Calculated properties

With r²SCAN, we obtain for Al1 Co1 Fe3 (space group R-3m, no. 166) a maximum local moment m_max of 2.92 μ_B, a net magnetization of 1.78 T, an absolute value of the spin polarization at EF of 44 % and an energy of the lowest non-ferromagnetic order relative to the ferromagnetic state of 95 meV per magnetic atom. With r²SCAN, we obtain for Sc2Co5GaB2 (space group P4/mbm) a maximum local moment m_max of 0.55 μ_B, a net magnetization of 0.00 T, an absolute value of the spin polarization at EF of 0.00 % and an energy of the lowest non-ferromagnetic order relative to the ferromagnetic state of -11 meV per magnetic atom. With r2SCAN+rVV10, we obtain for ordered Hf0.25Ti0.75 (space group P6/mmm, no. 191) a maximum local moment m_max of 0.69 μ_B, a net magnetization of 0.00 T, an absolute value of the spin polarization at EF of 0.00 % and an energy of the lowest non-ferromagnetic order relative to the ferromagnetic state of -11 meV per magnetic atom. Calculations on β-pyrochlore CsOs2O6 with r2SCAN+rVV10 yield a maximum local moment m_max of 0.64 μ_B, a net magnetization of 0.00 T, an absolute value of the spin polarization at EF of 0.00 % and an energy of the lowest non-ferromagnetic order relative to the ferromagnetic state of -52 meV per magnetic atom. With r²SCAN, we obtain for Co47Ga16Bi (space group Fmm2) a maximum local moment m_max of 2.19 μ_B, a net magnetization of 1.20 T, an absolute value of the spin polarization at EF of 44 % and an energy of the lowest non-ferromagnetic order relative to the ferromagnetic state of 32 meV per magnetic atom. With r2SCAN+rVV10, we obtain for Au1 Cs2 K2 (space group P4/mmm, no. 123) (remark: the magnetic order is undecided) a maximum local moment m_max of 0.02 μ_B, a net magnetization of 0.01 T and an absolute value of the spin polarization at EF of 19 %. Calculations on Mn1 Pt12 Ta3 (space group Im-3m, no. 229) with r²SCAN (remark: the magnetic order is undecided) yield a maximum local moment m_max of 4.33 μ_B, a net magnetization of 0.24 T, an absolute value of the spin polarization at EF of 8 % and an energy of the lowest non-ferromagnetic order relative to the ferromagnetic state of 0.0 meV per magnetic atom. Calculations on Co5 Fe4 (space group I4/mmm, no. 139) with r²SCAN yield a maximum local moment m_max of 2.96 μ_B, a net magnetization of 2.36 T, an absolute value of the spin polarization at EF of 58 % and an energy of the lowest non-ferromagnetic order relative to the ferromagnetic state of 225 meV per magnetic atom. Calculations on CaMn4O8 (space group P-1) with r2SCAN+U yield a maximum local moment m_max of 3.29 μ_B, a net magnetization of 0.00 T and an energy of the lowest non-ferromagnetic order relative to the ferromagnetic state of -25 meV per magnetic atom. With r2SCAN+rVV10, we obtain for S1 Te1 V1 (space group R3m, no. 160) (remark: the magnetic order is undecided) a maximum local moment m_max of 0.99 μ_B, a net magnetization of 0.18 T, an absolute value of the spin polarization at EF of 95 % and an energy of the lowest non-ferromagnetic order relative to the ferromagnetic state of 3 meV per magnetic atom. With r2SCAN+U+rVV10, we obtain for pseudobrookite cobalt dititanate a maximum local moment m_max of 2.54 μ_B, a net magnetization of 0.00 T and an energy of the lowest non-ferromagnetic order relative to the ferromagnetic state of -13 meV per magnetic atom. Calculations on CaDy3Mn4Si4 (space group P4mm) with r²SCAN (remark: 4f moments left out) yield a maximum local moment m_max of 3.60 μ_B, a net magnetization of 0.00 T, an absolute value of the spin polarization at EF of 0.00 % and an energy of the lowest non-ferromagnetic order relative to the ferromagnetic state of -177 meV per magnetic atom. Calculations on Rh6 Ti5 V1 (space group P4/mmm, no. 123) with r²SCAN yield a maximum local moment m_max of 1.86 μ_B, a net magnetization of 0.00 T, an absolute value of the spin polarization at EF of 0.00 % and an energy of the lowest non-ferromagnetic order relative to the ferromagnetic state of -32 meV per magnetic atom. With r²SCAN, we obtain for Fe3 Mn1 Ti2 (space group P6_3/mmc, no. 194) a maximum local moment m_max of 2.86 μ_B, a net magnetization of 1.00 T and an absolute value of the spin polarization at EF of 33 %. Calculations on Ba24Zr5ReO36 (space group P-3) with r²SCAN (remark: the magnetic order is undecided) yield a maximum local moment m_max of 1.41 μ_B, a net magnetization of 0.03 T and an energy of the lowest non-ferromagnetic order relative to the ferromagnetic state of 0.0 meV per magnetic atom. With r²SCAN, we obtain for Al1 Fe6 Rh1 (space group P4/mmm, no. 123) a maximum local moment m_max of 2.92 μ_B, a net magnetization of 2.02 T, an absolute value of the spin polarization at EF of 27 % and an energy of the lowest non-ferromagnetic order relative to the ferromagnetic state of 138 meV per magnetic atom. Calculations on Zn2FeV3O11 (space group P-1) with HSE yield a maximum local moment m_max of 3.97 μ_B, a net magnetization of 0.00 T and an energy of the lowest non-ferromagnetic order relative to the ferromagnetic state of -7 meV per magnetic atom. With r2SCAN+U, we obtain for tephroite (manganese orthosilicate) a maximum local moment m_max of 4.26 μ_B, a net magnetization of 0.00 T and an energy of the lowest non-ferromagnetic order relative to the ferromagnetic state of -23 meV per magnetic atom. Experiment gives it an ordered moment of 5 μB (orthorhombic, for Mn, 4.2 K). Calculations on U2ScNi9 (space group R3m) with r²SCAN (remark: the magnetic order is undecided) yield a maximum local moment m_max of 1.92 μ_B, a net magnetization of 0.22 T, an absolute value of the spin polarization at EF of 69 % and an energy of the lowest non-ferromagnetic order relative to the ferromagnetic state of 1 meV per magnetic atom. With r²SCAN, we obtain for BaCoO2 (space group P3121) a maximum local moment m_max of 2.22 μ_B, a net magnetization of 0.00 T and an energy of the lowest non-ferromagnetic order relative to the ferromagnetic state of -125 meV per magnetic atom. Calculations on Al16 Hf15 Sc1 Ti16 (space group P-3m1, no. 164) with r²SCAN (remark: the magnetic order is undecided) yield a maximum local moment m_max of 0.51 μ_B, a net magnetization of 0.00 T, an absolute value of the spin polarization at EF of 0.00 % and an energy of the lowest non-ferromagnetic order relative to the ferromagnetic state of -2 meV per magnetic atom. With r²SCAN, we obtain for Fe1 Pu1 Si2 (space group Cmcm, no. 63) a maximum local moment m_max of 4.83 μ_B, a net magnetization of 0.00 T, an absolute value of the spin polarization at EF of 0.00 % and an energy of the lowest non-ferromagnetic order relative to the ferromagnetic state of -41.9 meV per magnetic atom. With r²SCAN, we obtain for Fe11Os5 (space group P4/mmm) a maximum local moment m_max of 3.04 μ_B, a net magnetization of 1.90 T, an absolute value of the spin polarization at EF of 18 % and an energy of the lowest non-ferromagnetic order relative to the ferromagnetic state of 27 meV per magnetic atom. Calculations on Al16 Fe3 Y4 (space group Pm, no. 6) with r²SCAN yield a maximum local moment m_max of 1.81 μ_B, a net magnetization of 0.00 T, an absolute value of the spin polarization at EF of 0.00 % and an energy of the lowest non-ferromagnetic order relative to the ferromagnetic state of -50 meV per magnetic atom.